{"compound": "beta-Si₃N₄ (0001) with 6.0 OH and 6.0 NH groups per nm²", "system": "reaction C3H9OSi* + H* → C3H10OSi at a full inhibitor layer of (dimethylamino)trimethylsilane (bound by SiMe3(NMe2) + H* → SiC3H9* + C2H7N; 2.0 per nm²), 1.50 nm² cell", "method": "rev-vdW-DF2//r2SCAN+rVV10", "remark": "r2SCAN+rVV10 missed its lab check on layers' densities and losses; the product isn't quite the equation's; the slab has a lower form", "ΔEr (gaseous product desorbed) [eV]": 4.04}